Calculated properties

## tetragonal AmCrO<sub>4</sub>Sr (I4mm)
r²SCAN+U results
electron effective mass in the ab plane: 44 m_e

## K6Fe2O5 (Cm)
r²SCAN+U results
m<sub>e</sub>* along b: 0.62 m_e
electron effective mass along [101]: 0.66 m_e
electron effective mass along an axis tilted 3 degrees from [10−1]: 0.96 m_e

## tetragonal C3A (I4/mmm)
DFT (r2SCAN) results
electron effective mass in the ab plane: 0.62 m_e
electron effective mass along the c axis: 1.4 m_e

## BCo<sub>3</sub>O<sub>5</sub> ludwigite
r²SCAN+U results
m<sub>e</sub>* along b: 0.85 m_e
electron effective mass along the c axis: 4.1 m_e
electron effective mass along the a axis: 4.3 m_e

## rhombohedral Cs<sub>2</sub>GeO<sub>12</sub>Te<sub>3</sub> (R-3m)
DFT (r2SCAN) results
electron effective mass in the ab plane: 0.29 m_e
electron effective mass along the c axis: 0.26 m_e

## orthorhombic CaCuLaS<sub>2</sub>Te (Cmcm)
r²SCAN+rVV10 results
electron effective mass along the a axis: 0.45 m_e
electron effective mass along the c axis: 1.1 m_e
m<sub>e</sub>* along b: 2.4 m_e

## monoclinic F<sub>3</sub>Fr<sub>2</sub>Li (C2/m)
DFT (r2SCAN) results
electron mass 17° off the c-axis: 0.40 m_e
conduction-band effective mass normal to that direction: 0.38 m_e

## monoclinic Cl<sub>6</sub>H<sub>2</sub>Pu (C2/c)
r²SCAN+rVV10 results
electron mass 8° off the c-axis: 15 m_e

## rhombohedral NpPr<sub>3</sub>Rb<sub>4</sub>S<sub>8</sub> (R-3m)
r²SCAN+rVV10 results
electron effective mass in the ab plane: 0.53 m_e
electron effective mass along the c axis: 0.78 m_e

## monoclinic Li<sub>5</sub>NiO<sub>8</sub>Si<sub>2</sub> (C2)
r²SCAN+U results
electron effective mass at 5° from the a axis: 10 m_e
m<sub>e</sub>* along b: 10 m_e
electron m* at 5° relative to the a–b plane normal: 29 m_e

## Tl2Cr2GeSe6 (C2/m)
r²SCAN+rVV10 results
electron effective mass at 10° from the normal to the bc plane: 1.0 m_e
m<sub>e</sub>* along b: 1.7 m_e
electron mass 10° off the c-axis: 1.8 m_e

## triclinic H<sub>2</sub>KS<sub>4</sub> (P1)
r²SCAN+rVV10 results
electron effective mass along an axis tilted 2 degrees from [110]: 0.82 m_e
electron effective mass along an axis tilted 32 degrees from [1−10]: 19 m_e

## C16H10Br2F4N6O2 (P-1)
r²SCAN+rVV10 results
electron effective mass at 2° from the a axis: 1.5 m_e
electron effective mass m* along a direction tilted 9° from the reciprocal axis b*: 6.6 m_e

## tetragonal HfNi<sub>4</sub>Sb<sub>4</sub>Zr<sub>2</sub> (I-42m)
DFT (r2SCAN) results
electron effective mass in the ab plane: 1.3 m_e
electron effective mass along the c axis: 0.50 m_e

## trigonal GaLaO<sub>6</sub>Po (P-31c)
DFT (r2SCAN) results
electron effective mass in the ab plane: 0.74 m_e
electron effective mass along the c axis: 1.2 m_e

## monoclinic La<sub>2</sub>N<sub>2</sub>S (C2/c)
DFT (r2SCAN) results
electron mass 4° off the c-axis: 0.43 m_e
m<sub>e</sub>* along b: 0.64 m_e
electron effective mass at 4° from the normal to the bc plane: 0.65 m_e

## monoclinic CCsN<sub>2</sub>Rb (Cm)
DFT (r2SCAN) results
electron effective mass along an axis tilted 5 degrees from [101]: 0.51 m_e
electron effective mass along an axis tilted 4 degrees from [10−1]: 0.61 m_e
m<sub>e</sub>* along b: 0.69 m_e

## tetragonal GaPt<sub>2</sub>SbTi<sub>2</sub> (I-42d)
DFT (r2SCAN) results
electron effective mass in the ab plane: 0.64 m_e
electron effective mass along the c axis: 1.8 m_e

## Fr2YbI4 (I4/mmm)
r²SCAN+rVV10 results
electron effective mass in the ab plane: 0.32 m_e
electron effective mass along the c axis: 0.37 m_e

## KYMo2O8 (P-3m1)
DFT (r2SCAN) results
electron effective mass in the ab plane: 1.3 m_e
electron effective mass along the c axis: 11 m_e

## orthorhombic Bi<sub>2</sub>Rb<sub>3</sub>Sc (Ibam)
r²SCAN+rVV10 results
electron effective mass along the a axis: 0.31 m_e
electron effective mass along the c axis: 0.33 m_e
m<sub>e</sub>* along b: 0.39 m_e

## orthorhombic CsHgNpS<sub>3</sub> (Cmcm)
r²SCAN+rVV10 results
electron effective mass along the c axis: 0.30 m_e
electron effective mass along the a axis: 0.33 m_e
m<sub>e</sub>* along b: 0.64 m_e

## rhombohedral LiLuSe<sub>2</sub> (R-3m)
DFT (r2SCAN) results
electron effective mass in the ab plane: 0.39 m_e
electron effective mass along the c axis: 0.57 m_e

## monoclinic Ba<sub>2</sub>S<sub>7</sub>Ta<sub>2</sub> (C2/m)
r²SCAN+rVV10 results
electron mass 25° off the c-axis: 0.80 m_e
m<sub>e</sub>* along b: 2.3 m_e
electron effective mass along [101]: 2.6 m_e